compound  case  functional  remark  log10 of the reactive sticking coefficient at 300 °C, neglecting site blocking by the layer
the reaction MoF6* → MoF5* + F* on Mo(110) precovered with 7.1 F per nm²  1.12 nm² cell  harmonic transition-state theory on rev-vdW-DF2  this method missed its lab check on clean surfaces' barriers; the layer rearranges into a higher form than its reference, and a lower one may exist; no saddle, as the path falls straight to the products; further bonds break past the saddle  0.0
reaction Ru(acac)2(CO)2* → Ru(acac)(CO)2* + acac* on Ru(0001) precovered with 1.9 acac per nm²  1.59 nm² cell, acac: acetylacetonate  harmonic transition-state theory on RPBE//rev-vdW-DF2  a lower path may have been missed; any barrier to entering the layer is left out; DFT didn't follow the whole path; may be too fast, as any rise to the separated fragments isn't counted  -34.6
reaction Rh(acac)(CO)2* → Rh(CH3C(O)CHC(CH2)O)(CO)2* + H* on Rh(111) precovered with 10.2 O per nm²  1.57 nm² cell, acac: acetylacetonate  harmonic transition-state theory on RPBE//rev-vdW-DF2  may be too fast, as any rise to the separated fragments isn't counted  -24.9